formula & space group & case & functional & remark & result \\
\hline
AlNi2Cu5 intermetallic & No. 12 & - & AM05 & - & mean density of states in a window of roughly ±0.2 eV centred on EF 0.405 states/eV per atom \\
MnNbCo4 intermetallic & No. 216 & - & vdW-DF2 & - & mean density of states in a window of roughly ±0.2 eV centred on EF 1.221 states/eV per atom; spin polarisation near the Fermi level -52.01 %; maximum spin magnetic moment on a single atom 3.318 μB \\
Ru3AlCo3 intermetallic & No. 160 & - & BEEF-vdW & not the ground state & mean density of states in a window of roughly ±0.2 eV centred on EF 1.273 states/eV per atom; spin polarisation near the Fermi level -20.98 %; maximum spin magnetic moment on a single atom 1.586 μB \\
NiAgIn2 & P21/m & - & HSE06 & - & mean density of states in a window of roughly ±0.2 eV centred on EF 0.324 states/eV per atom \\
C40 TiSi2 & P6222 & -1% biaxial strain in the (10-10) plane & r2SCAN+D3(BJ) & - & mean density of states in a window of roughly ±0.2 eV centred on EF 0.358 states/eV per atom; E(ε) − E(0) 3.790 meV per atom; ⟨σ∥⟩ (tension positive) -4.503 GPa \\
Hf3FeRh2 & P4/mmm & - & PBEsol+SOC & - & mean density of states in a window of roughly ±0.2 eV centred on EF 0.743 states/eV per atom; maximum spin magnetic moment on a single atom 0.523 μB; maximum magnitude of the site-projected orbital moment 0.017 μB \\
Ru4NiAl5 intermetallic & No. 12 & - & TM & - & mean density of states in a window of roughly ±0.2 eV centred on EF 0.485 states/eV per atom \\
TaNbRu4Co2 intermetallic & No. 25 & - & r2SCAN & - & mean density of states in a window of roughly ±0.2 eV centred on EF 1.033 states/eV per atom \\